Calculations on monoclinic WMoO6 (space group P21) ((001) plane strained biaxially by +2.4%) with PET-MAD-S 1.6 (machine-learned potential) yield a lowest optical phonon at the zone centre (negative if imaginary) of 59.57 cm⁻¹.

As measured, CdCl2 (R-3m) has a refractive index of 1.714 (at 589 nm, least principal value). Calculations on rhombohedral cadmium dichloride (space group R-3m) with PBE+D3(BJ) yield a lowest optical phonon at the zone centre (negative if imaginary) of 127.3 cm⁻¹, a mean electronic relative permittivity of 3.470, a long-wavelength refractive index (mean over directions) of 1.863 and a birefringence (extraordinary less ordinary index) of -0.164.